Simulation summary

When an O atom (neighbours Zn at 1.92 Å (which has 4 O), Zn at 2.07 Å (5 O), In at 2.08 Å (5 O)) in amorphous oxide of In and Zn in the atomic ratio 5:1 (quenched, defect-free, sample ID 7, 1 eV broadening applied, energy calibrant: measured ZnO peak) is calculated with r²SCAN with half a core hole (remark: such values missed their lab check; a learned potential made the glass), the X-ray absorption onset E_onset at the O K edge (0.25 Mb criterion) is 531.09 eV, the O K-edge XAS intensity-weighted average energy (IWAE, 528–548 eV) is 538.29 eV and the position of the only O K-edge absorption peak is 534.6 eV.
When an O atom (neighbours Ga at 1.92 Å (which has 3 O), Zn at 1.93 Å (3 O), Zn at 1.94 Å (4 O), Zn at 2.08 Å (4 O); 2.83 Å from the defect) at an O vacancy (charge 0; the missing O was bonded to 2 Ga and 1 Zn; nearest metals Ga at 1.5 Å, Ga at 1.6 Å, Zn at 1.9 Å, Zn at 3.1 Å and Ga at 3.7 Å) in InGaZnO4 (amorphous, low density, 5.24 g/cm³) (spectrum broadened by 1 eV, photon energies calibrated using the experimental ZnO peak) is calculated with r²SCAN with a full core hole (remark: such values missed their lab check; a learned potential made the glass), the X-ray absorption onset E_onset at the O K edge (0.25 Mb criterion) is 532.34 eV, the O K-edge XAS intensity-weighted average energy (IWAE, 528–548 eV) is 538.90 eV, the E_peak (O K-edge XAS, peak 1 of 4) is 534.7 eV, the O K-edge absorption peak energy (2nd of 4 peaks) is 536.9 eV, the energy of the 3rd of 4 absorption maxima at the oxygen K edge is 540.1 eV and the X-ray absorption peak energy Ep (O K edge, 4th of 4 peaks) is 545.4 eV.
We ran r²SCAN with half a core hole on an O atom (neighbours Ga at 1.93 Å (which has 4 O), Ga at 1.97 Å (4 O), Zn at 2.05 Å (4 O), Ga at 2.08 Å (4 O); 2.69 Å from the defect) at an O vacancy (charge +2; the missing O was bonded to 2 Ga and 2 Zn; nearest metals Ga at 2.1 Å, Zn at 2.4 Å, Zn at 2.8 Å, Ga at 3.0 Å and Zn at 3.4 Å) in amorphous oxide of Ga and Zn in the atomic ratio 1:2 (spectrum broadened by 1 eV, photon energies calibrated using the experimental ZnO peak) (remark: such values missed their lab check; a learned potential made the glass; includes a lasting rearrangement of the glass) and found that its X-ray absorption onset E_onset at the O K edge (0.25 Mb criterion) is 533.07 eV, its O K-edge XAS intensity-weighted average energy (IWAE, 528–548 eV) is 538.91 eV, its E_peak (O K-edge XAS, peak 1 of 3) is 535.0 eV, its O K-edge absorption peak energy (2nd of 3 peaks) is 537.4 eV and its energy of the 3rd of 3 absorption maxima at the oxygen K edge is 545.5 eV.
We ran LAK with a full core hole on r²SCAN geometries on an O atom (neighbours Ga at 1.85 Å (which has 4 O), Zn at 1.94 Å (4 O), Zn at 1.99 Å (4 O); 2.36 Å from the defect) at an O vacancy (charge +2; the missing O was bonded to 1 Ga and 2 Zn; nearest metals Zn at 2.0 Å, Zn at 2.7 Å, Ga at 2.7 Å, Zn at 2.8 Å and Zn at 3.0 Å) in amorphous Ga-Zn oxide (Ga:Zn = 1:5) (1 eV broadening, energy scale calibrated to ZnO's measured peak) (remark: such values missed their lab check; a learned potential made the glass; includes a lasting rearrangement of the glass) and found that its X-ray absorption onset E_onset at the O K edge (0.25 Mb criterion) is 531.51 eV, its O K-edge XAS intensity-weighted average energy (IWAE, 528–548 eV) is 538.68 eV, its E_peak (O K-edge XAS, peak 1 of 4) is 534.5 eV, its O K-edge absorption peak energy (2nd of 4 peaks) is 536.6 eV, its energy of the 3rd of 4 absorption maxima at the oxygen K edge is 538.6 eV and its X-ray absorption peak energy Ep (O K edge, 4th of 4 peaks) is 540.9 eV.
When an O atom (of a hydroxyl; neighbours Ga at 1.94 Å (which has 4 O), In at 2.29 Å (5 O), In at 2.35 Å (6 O); H at 0.978 Å; 0.98 Å from the defect) at interstitial H (charge +1; as a hydroxyl; nearest metals Ga at 2.4 Å, In at 2.6 Å, In at 2.7 Å, In at 3.4 Å and In at 3.6 Å) in amorphous oxide of In and Ga in the atomic ratio 3:1 (spectrum broadened by 1 eV, photon energies calibrated using the experimental ZnO peak) is calculated with LAK with a full core hole on r²SCAN geometries (remark: such values missed their lab check; a learned potential made the glass), the X-ray absorption onset E_onset at the O K edge (0.25 Mb criterion) is 534.20 eV, the O K-edge XAS intensity-weighted average energy (IWAE, 528–548 eV) is 539.20 eV, the E_peak (O K-edge XAS, peak 1 of 3) is 536.2 eV, the O K-edge absorption peak energy (2nd of 3 peaks) is 540.6 eV and the energy of the 3rd of 3 absorption maxima at the oxygen K edge is 543.6 eV.
When an O atom (neighbours Ga at 1.88 Å (which has 5 O), In at 2.06 Å (6 O), In at 2.17 Å (6 O); 3.12 Å from the defect) at an O vacancy (charge 0; the missing O was bonded to 3 Ga; nearest metals Ga at 1.5 Å, Ga at 1.5 Å, Ga at 2.4 Å, Ga at 3.0 Å and Ga at 3.0 Å) in amorphous oxide of In and Ga in the atomic ratio 1:2 (spectrum broadened by 1 eV, photon energies calibrated using the experimental ZnO peak) is calculated with r²SCAN with a full core hole (remark: such values missed their lab check; a learned potential made the glass), the X-ray absorption onset E_onset at the O K edge (0.25 Mb criterion) is 531.38 eV, the O K-edge XAS intensity-weighted average energy (IWAE, 528–548 eV) is 538.80 eV, the E_peak (O K-edge XAS, peak 1 of 5) is 532.6 eV, the O K-edge absorption peak energy (2nd of 5 peaks) is 534.4 eV, the energy of the 3rd of 5 absorption maxima at the oxygen K edge is 537.1 eV and the X-ray absorption peak energy Ep (O K edge, 4th of 5 peaks) is 540.7 eV.
When the O atom (of those within 4 Å) whose 1s level changes most at an O vacancy (charge 0) in amorphous In-Ga-Zn-O (In:Ga:Zn = 4:1:1) is calculated with r²SCAN with a full core hole (remark: such values missed their lab check; a learned potential made the glass; some sites may ionize in a larger cell; some sites aren't minima in HSE06; some sites include a lasting rearrangement of the glass), the O K-edge XAS onset energy averaged over 25 sites (at a cross section of 0.25 Mb, broadened by 1 eV, aligned to the experimental ZnO peak) is 531.50 eV, the O K-edge onset (σ = 0.25 Mb, 1 eV broadening, calibrated to expt. ZnO peak, min. of 25 sites) is 530.68 eV, the upper end of the range of oxygen K-edge onsets across 25 sites (defined at 0.25 Mb, 1 eV spectral broadening, energy axis calibrated with the measured ZnO peak) is 532.39 eV, the site-to-site variation in the oxygen K-edge onset (1σ, 25 sites) is 0.54 eV, the site-averaged oxygen K-edge X-ray absorption onset for the 4 atoms bound to 2 indium and 1 gallium (taken at 0.25 Mb after 1 eV broadening and calibration to the experimental peak of ZnO) is 531.87 eV and the site-averaged oxygen K-edge X-ray absorption onset for the 3 atoms bound to 2 indium and 1 zinc (taken at 0.25 Mb after 1 eV broadening and calibration to the experimental peak of ZnO) is 531.01 eV.
When the mean spectrum of 8 random O atoms in amorphous In-Ga-Zn-O (In:Ga:Zn = 1:4:1) (quenched, defect-free, sample ID 5, 1 eV broadening applied, energy calibrant: measured ZnO peak) is calculated with LAK with a full core hole on r²SCAN geometries (remark: such values missed their lab check; a learned potential made the glass), the X-ray absorption onset E_onset at the O K edge (0.25 Mb criterion) is 532.34 eV, the O K-edge XAS intensity-weighted average energy (IWAE, 528–548 eV) is 538.56 eV and the position of the only O K-edge absorption peak is 535.2 eV.
We ran LAK with a full core hole on r²SCAN geometries on the mean spectrum of 8 random O atoms in amorphous oxide of Ga and Zn in the atomic ratio 2:1 (quenched, defect-free, sample ID 7, 1 eV broadening applied, energy calibrant: measured ZnO peak) (remark: such values missed their lab check; a learned potential made the glass) and found that its X-ray absorption onset E_onset at the O K edge (0.25 Mb criterion) is 532.65 eV, its O K-edge XAS intensity-weighted average energy (IWAE, 528–548 eV) is 538.81 eV and its position of the only O K-edge absorption peak is 534.9 eV.
When the mean spectrum of 8 random O atoms in amorphous In-Ga oxide (In:Ga = 1:1) (defect-free, quenched sample 5, 1 eV broadening, energy scale calibrated to ZnO's measured peak) is calculated with r²SCAN with half a core hole (remark: such values missed their lab check; a learned potential made the glass), the X-ray absorption onset E_onset at the O K edge (0.25 Mb criterion) is 531.78 eV, the O K-edge XAS intensity-weighted average energy (IWAE, 528–548 eV) is 538.78 eV, the E_peak (O K-edge XAS, peak 1 of 2) is 535.7 eV and the O K-edge absorption peak energy (2nd of 2 peaks) is 538.4 eV.
We ran LAK with a full core hole on r²SCAN geometries on an O atom (neighbours Ga at 1.81 Å (which has 4 O), Ga at 1.84 Å (4 O), Ga at 1.95 Å (4 O)) in amorphous Ga2O3 (defect-free, quenched sample 7, 1 eV broadening, energy scale calibrated to ZnO's measured peak) (remark: such values missed their lab check; a learned potential made the glass) and found that its X-ray absorption onset E_onset at the O K edge (0.25 Mb criterion) is 533.09 eV, its O K-edge XAS intensity-weighted average energy (IWAE, 528–548 eV) is 538.89 eV, its E_peak (O K-edge XAS, peak 1 of 3) is 534.6 eV, its O K-edge absorption peak energy (2nd of 3 peaks) is 535.9 eV and its energy of the 3rd of 3 absorption maxima at the oxygen K edge is 539.1 eV.
We ran r²SCAN with a full core hole on an O atom (neighbours Ga at 1.85 Å (which has 4 O), Ga at 1.93 Å (5 O), Ga at 1.96 Å (5 O)) in amorphous In-Ga oxide (In:Ga = 1:5) (defect-free, quenched sample 1, 1 eV broadening, energy scale calibrated to ZnO's measured peak) (remark: such values missed their lab check; a learned potential made the glass) and found that its X-ray absorption onset E_onset at the O K edge (0.25 Mb criterion) is 532.66 eV, its O K-edge XAS intensity-weighted average energy (IWAE, 528–548 eV) is 539.12 eV, its E_peak (O K-edge XAS, peak 1 of 3) is 534.2 eV, its O K-edge absorption peak energy (2nd of 3 peaks) is 541.6 eV and its energy of the 3rd of 3 absorption maxima at the oxygen K edge is 544.4 eV.